Computed values

TiNb2O7 [Cm], start: r²SCAN
functional: GW (G0W0@r2SCAN)
calculated electronic band gap: 3.69 eV

Mn₂In₄O₉ [Cm]
functional: r2SCAN+U
calculated direct band gap: 1.96 eV